compound, space group, method, formation energy [eV atom⁻¹]
DyNi2Ga, Pmma, r2SCAN meta-GGA, -0.58
YAlS3, Pnma, r2SCAN meta-GGA, -1.70
monoclinic Ta₂Se₃, P2₁/m, r2SCAN meta-GGA, -0.85
tau-boride Co₂₁Mo₂B₆, -, r2SCAN meta-GGA, -0.13
orthorhombic CuK₂As, Cmcm, HSEsol, -0.42
L21 InZrNi₂, -, r2SCAN meta-GGA, -0.44
zinc-blende beryllium polonide, -, r2SCAN meta-GGA, -0.13
scheelite-type neodymium arsenate, -, r2SCAN meta-GGA, -2.57
orthorhombic IrLa₃, Pnma, r2SCAN meta-GGA, -0.54
Sc5Nb2C7, Cmmm, GGA-PBEsol, -0.48
LuAsO4, I41/amd, r2SCAN meta-GGA, -2.58
monoclinic AsIO₅, Cc, HSE06 hybrid DFT, -0.57